With r²SCAN+D3(BJ)+SOC, we obtain for InGaSb$_{2}$ (P-4m2) (strained +3.6% in shear between [110] and [001]) an E(ε) − E(0) of 4.127 meV/atom and a shear stress component of 1.194 GPa.